Compound & Space group & Theory & Crystallographic density Dx [g/cm³] & Average nearest-neighbor distance [Å] & Cell length a [Å] & Mean Mn-site bond distance (CN = 12) [Å] \\
\hline
Co3Mn & Pm-3m, cubic & DFT-PBEsol & 9.494 & 2.429 & 3.435 & 2.429 \\